Simulation summary

transition-state theory with Eckart tunneling on PBE0-D3(BJ)//ωB97X-D3(BJ) (ωB97X-V for some structures) predicts that the silylation channel of the gas-phase MoBr4 + SiH2Cl2 reaction leading to Mo(SiHCl2)Br3 + HBr (remark: not checked against measurements) has a log10 of the high-pressure-limit rate constant (cm³ molecule⁻¹ s⁻¹) at 100 °C of -29.7, a log10 of the high-pressure-limit rate constant (cm³ molecule⁻¹ s⁻¹) at 200 °C of -26.4, a log10 of the high-pressure-limit rate constant (cm³ molecule⁻¹ s⁻¹) at 300 °C of -24.2 and a log10 of the high-pressure-limit rate constant (cm³ molecule⁻¹ s⁻¹) at 400 °C of -22.6. DFT-LDA gives AlN, layered hexagonal, buckling suppressed by constraint, cation-site dopants Ca (16.7%) and Si (16.7%) (Al32Ca8Si8N48 SQS supercell, one configuration, coherent with wurtzite (0001) at +3% biaxial strain) (remark: not checked against measurements) an energy referenced to the wurtzite film of 261.8 meV per formula unit. r2SCAN+rVV10 predicts that layered hexagonal (held flat) AlN with Ca on 8.33% of the cation sites and Zr on 8.33% of the cation sites (clamped to the wurtzite phase's (0001) plane at +1% biaxial strain, one quasi-random Al40Ca4Zr4N48 cell) has an ECN of Al of 3.6, an average length of bonds to Al of 1.863 Å, an ECN of Ca of 4.7, an average length of bonds to Ca of 2.181 Å, an ECN of Zr of 4.4 and an average length of bonds to Zr of 2.059 Å. rev-vdW-DF2 gives SiH3N(CH3)2* on Si-terminated C54-TiSi2(111) precovered by I* at 5.9 nm⁻² (surface cell area 1.36 nm²) (remark: an adsorbed state may be short-lived; the layer has a lower arrangement that the search missed) a C–N bond length in the adsorbate of 1.45 Å, a N–Si bond length in the adsorbate of 1.72 Å and a longest Si–H bond in the adsorbed species of 1.54 Å. r2SCAN ΔSCF predicts that a Zn atom (with a share of the trapped electrons; neighbours O at 1.92 and 2.06 Å; nearest metal Zn at 2.42 Å; 1.62 Å from the defect) at an O vacancy (charge 0; the missing O was bonded to 2 Ga and 2 Zn; nearest metals Zn at 1.6 Å, Zn at 1.6 Å, Ga at 1.9 Å, Ga at 2.5 Å and Ga at 3.5 Å) in amorphous Ga-Zn-O with Ga:Zn = 2:1 (remark: not checked against measurements; a learned potential made the glass) has a Zn 2p core-level binding energy shift relative to the Zn average in the defect-free film of 0.76 eV. HISS predicts that a Ga vacancy near the interface of pseudomorphic Al0.25Ga0.75N on GaN(0001) (6.1 Å into the Al0.25Ga0.75N from interface 2, the N face, (000-1), of GaN against Al0.25Ga0.75N, at a site bonded to 4 N, Fermi level at the VBM of GaN, against α-Ga) (remark: one site in one model; the defect moves or rebonds away from this site; includes a wider rearrangement of the stack; a hybrid's energy for a metal is a doubtful reference; not checked against measurements) has a formation energy (q = +2) of 6.53 eV. ωB97M-V/C-PCM//B3LYP-D4 gives aqueous HF2⁻ attack on the Si-H bond of Si(SiH3)2(OH)-H, a cluster model of silicon, in the presence of NH4⁺ (extra explicit H2O: 3, etchant: 1 mol/L, preassociated, mechanism: associative) (remark: this method missed its lab check; the change with temperature is unreliable) a log10 of the Eyring rate constant per bond (s⁻¹) at 80 °C and 1 M preassociated etchant of 0.0. r2SCAN molecular dynamics gives one impact of a neutral 25 eV Ne atom on Si(100)-(2×1) with F-saturated dimers (1 F on each dimer Si) (incident along the surface normal, on a trajectory passing 1.31 Å from the Si atom 2.5 Å below the top and 0.63 Å from the Si atom 3.9 Å below the top, substrate at 0 K, depth measured down from the topmost host atom, negative above it) (remark: one trajectory, not a mean) a ΔE_pot at 26.3 fs of 1.48 eV, a ΔE_pot at 30.7 fs of 3.41 eV, a ΔE_pot at 45.9 fs of 14.20 eV, a ΔE_pot at 69.8 fs of 9.86 eV, a ΔE_pot at 214.7 fs of 13.45 eV and a ΔE_pot at 343.7 fs of 10.88 eV. HSE06 on r2SCAN geometries gives an O atom (bonded to 1 Ga and 2 Zn; 3.60 Å from the defect) at interstitial H (charge -1; as H on metal; nearest metals Zn at 1.6 Å, Ga at 1.7 Å, Ga at 3.1 Å, Zn at 3.2 Å and Zn at 3.4 Å) in amorphous Ga-Zn-O with Ga:Zn = 1:5 (remark: such values missed their lab check; a learned potential made the glass; usually not the lowest form at this charge) an electric quadrupole coupling constant C_Q of the O-17 nucleus of 4.19 MHz. HSE06 hybrid DFT predicts that polar orthorhombic (space group No. 29) ZrO2 with Sr on 3.12% of cation sites, compensating V_O on 1.56% and uncompensated V_O on 1.56% of O sites (zero external stress, one Zr31SrO62 SQS supercell, one domain, index 1 for the long axis and 3 for the polar axis, pointing along P relative to fluorite) (remark: not checked against measurements) has a C11 of 333 GPa, a C22 of 372 GPa, a C33 of 371 GPa, a C23 of 123 GPa, a C13 of 100 GPa and a C12 of 129 GPa. r2SCAN meta-GGA predicts that an H atom (neighbours In at 1.94 Å (which has 5 O), In at 2.08 Å (5 O); nearest O at 2.66 and 2.67 Å) at interstitial H (charge -1; as H on metal; nearest metals In at 1.9 Å, In at 2.1 Å, In at 2.9 Å, In at 3.3 Å and In at 3.4 Å) in amorphous-phase In2O3 (remark: such values missed their lab check, which had only other elements; a learned potential made the glass; usually not the lowest form at this charge) has a C_Q(²H) of 0.050 MHz and an electric field gradient asymmetry parameter of 0.09. r2SCAN meta-GGA predicts that an O atom (neighbours Zn at 1.94 Å (which has 5 O), Zn at 2.01 Å (4 O), In at 2.21 Å (6 O), In at 2.21 Å (5 O); 3.73 Å from the defect) at an O vacancy (charge 0; the missing O was bonded to 1 Ga and 3 Zn; nearest metals Ga at 1.6 Å, Zn at 1.7 Å, Zn at 1.9 Å, Zn at 2.4 Å and Zn at 3.4 Å) in In-Ga-Zn oxide (amorphous, 2:1:3 metal atomic ratio) (remark: such values missed their lab check; a learned potential made the glass; the sign means little, as η is near 1) has an electric quadrupole coupling constant C_Q of the O-17 nucleus of 2.08 MHz and an electric field gradient asymmetry parameter of 0.85. optB88-vdW//rev-vdW-DF2 predicts that the surface reaction CHCHCHCHCCHCH_ads → CHCHCCHCH_ads + C2H2_ads over Rh(100) (remark: not checked against measurements) has a reaction energy at infinite separation of the adsorbed species of -0.37 eV. r2SCAN meta-GGA gives an O atom (bonded to 3 Zn; to 1 In and 3 Zn without the defect; 2.00 Å from the defect) at interstitial H (charge -1; as a hydroxyl; nearest metals Zn at 2.4 Å, Zn at 2.5 Å, In at 2.7 Å, In at 3.0 Å and Zn at 3.1 Å) in In-Ga-Zn oxide (amorphous, 5:1:3 metal atomic ratio) (remark: such values missed their lab check; a learned potential made the glass; it may ionize in a larger cell; metals trap two of the electrons, and in HSE06 such forms are almost never as stable as charge +1) an electric quadrupole coupling constant C_Q of the O-17 nucleus of 3.89 MHz and an electric field gradient asymmetry parameter of 0.79. HSE06 on r2SCAN geometries gives a Ga atom (neighbours O at 1.84, 1.84, 1.85 and 1.85 Å; nearest metal Zn at 2.89 Å; 4.41 Å from the defect) at an O vacancy holding one H (charge 0; as H on metal; the missing O was bonded to 1 Ga and 3 Zn; nearest metals Zn at 1.7 Å, Zn at 2.0 Å, Ga at 2.2 Å, Zn at 2.7 Å and Zn at 3.0 Å) in amorphous Ga-Zn-O with Ga:Zn = 1:1 (remark: a learned potential made the glass; it may ionize in a larger cell; this form is never the stable one in HSE06) a l = 0 component of the spin population in the atom's PAW augmentation sphere of 0.003 electrons, a spin-up minus spin-down p occupancy of the atom's PAW sphere of 0.002 electrons and an atomic d spin population ρ_d within the PAW radius of 0.001 electrons. PBEsol on HSE06 geometries predicts that an Ag_Si center in 3C-carborundum (3C polytype, charge 0, spin 3/2, about Td symmetry, nucleus: Si with 4 C at 1.88 to 1.89 Å, 5.34 Å from the atom with the most spin, mean of 12 alike) (remark: the isotropic part lacks core polarization) has a ²⁹Si isotropic hyperfine coupling constant of 0.78 MHz and an anisotropic HF interaction constant b for ²⁹Si (defined by A∥ = a + 2b) of -0.11 MHz. ωB97X-D3(BJ) predicts that the reactant complex of the gas-phase abstraction Ni(tmeda)Cl2 + O → Ni(CH3N(CH2)CH2CH2N(CH3)CH3)Cl2 + OH (triplet; tmeda: tetramethylethylenediamine) (remark: spin-contaminated) has a r(C–H) of the scissile bond of 1.10 Å, a Mayer bond index of the C-H bond that the reaction cleaves of 0.94, a r_O–H (bond formed during the reaction) of 2.64 Å and a bond order (Mayer) of the O–H bond formed on going from reactants to products of 0.00. LAK on r2SCAN geometries predicts that hexagonal SiC (4H, P6₃mc) with 1.3×10²¹ V atoms/cm³ occupying 2.78% of the Si positions (r2SCAN cell dimensions of the dopant-free crystal, periodic neutral dopants, k site 4-fold coordinated by C, local point group m, spin-orbit effects excluded) (remark: not checked against measurements; another form is close in energy, and other methods may prefer it) has a dopant-induced VB edge shift (host-core reference) of -0.085 eV, a VBM spectral weight of 93 %, a projection of the VBM state onto V of 1.4 % and a VBM exchange splitting ΔE_ex (minority − majority) of 0.004 eV. HSE06 hybrid DFT predicts that the (Sb_Ge–Va_Ge) defect complex in α-germanium (minimum-energy configuration at every charge state) has a lowest principal value of the elastic dipole tensor for q = -2, E_F = E_VBM (positive = expansive) of -9.6 eV, a middle eigenvalue of the elastic dipole tensor, charge state -2, E_F at the valence band maximum (positive for lattice expansion) of -2.0 eV and a most positive principal value of the elastic dipole tensor for charge state -2, Fermi level pinned at the VBM (positive for an expansive defect) of -1.0 eV. DD-RSH-CAM predicts that a K_Al center in ordered In0.75Al0.25As in No. 215 (chemically ordered alloy) (remark: a charge may not be stable) has a zero-phonon transition energy for electron capture by the q = 0 defect of 0.61 eV, a relaxation energy for electron capture in charge state 0 of 0.25 eV, an average phonon energy ⟨ħω⟩ for electron trapping at a defect of charge 0 of 11 meV, a lower bound to the Huang-Rhys S factor for electron capture at a centre in charge state 0 of 21.9, a classical barrier for nonradiative electron capture in the 0 charge state of 0.13 eV and a luminescence band maximum for radiative capture of an electron by the defect with charge 0 of 0.36 eV. detailed balance with unit sticking on r2SCAN+rVV10//rev-vdW-DF2 gives MoO2Br adsorbed on Mo/Si-terminated tetragonal MoSi2(110) (remark: the same calculation in rev-vdW-DF2 missed its lab check on binding energies) a log10 of the desorption rate constant in s⁻¹ at 200 °C of -30.9, a log10 of the desorption rate constant in s⁻¹ at 300 °C of -22.3 and a log10 of the desorption rate constant in s⁻¹ at 400 °C of -16.3. RPBE//rev-vdW-DF2 predicts that the reaction TiCpCl3(g) + 3 Al(C2H5)3(g) → TiAl(s) + AlCp(g) + AlCl3(g) + 9 C2H4(g) + 9/2 H2(g) (remark: this method missed its lab check, putting depositions too far uphill) has a ZPE-uncorrected reaction energy (electronic energies only) of 8.39 eV, a free energy change of the reaction at 200 °C, 1 bar of each gas of -0.05 eV, a free energy change of the reaction at 300 °C, 1 bar of each gas of -1.53 eV and a free energy change of the reaction at 400 °C, 1 bar of each gas of -2.99 eV. DD-r2SCAN gives the (C_O–Cu_i) defect complex in alpha-quartz silicon(IV) oxide in No. 154 (μ_tot(q = +2) = 1 μB, μ_tot(q = +1) = 2 μB) (remark: may be a broken-symmetry spin state; the spin is unsure; one vibration describes it poorly; such values missed their lab check) a Huang–Rhys factor in charge state +2, starting from the geometry of charge state +1 of 62, an effective phonon energy at charge +2, +2/+1 configuration coordinate of 18 meV, a Huang–Rhys factor in charge state +1, starting from the geometry of charge state +2 of 67, an effective phonon energy at charge +1, +2/+1 configuration coordinate of 16 meV, a photoluminescence linewidth at 0 K for recombination of a conduction-band electron with the defect in charge state +2 of 0.54 eV and a photoluminescence linewidth at 0 K for recombination of a valence-band hole with the defect in charge state +1 of 0.54 eV. LAK on r2SCAN geometries predicts that an O atom (bonded to 2 In and 2 Zn; 3.68 Å from the defect) at interstitial H (charge +1; as a hydroxyl; nearest metals Zn at 2.4 Å, Zn at 2.6 Å, In at 2.7 Å, In at 2.9 Å and In at 2.9 Å) in amorphous In-Zn-O with In:Zn = 2:1 (remark: such values missed their lab check; a learned potential made the glass) has an electric quadrupole coupling constant C_Q of the O-17 nucleus of 5.01 MHz.